When LuIr₃Sn₂ (space group P6mm, #183) is calculated with DFT-r2SCAN, the shear modulus is 78 GPa and the Young's modulus is 198 GPa.
We ran DFT-PBEsol on TiCoSi (space group Pnma, #62) and found that its bulk modulus is 198 GPa.
We ran DFT-r2SCAN on Ba4Nd2Cu5TaO14 (space group P4/mmm) and found that its volume is 14.2 Å³/atom.
We ran HSEsol on Ga₁₃Al₁₄Ge₂As₂₇ (space group R3, #146) and found that its net magnetic moment is 0.00 μB/atom.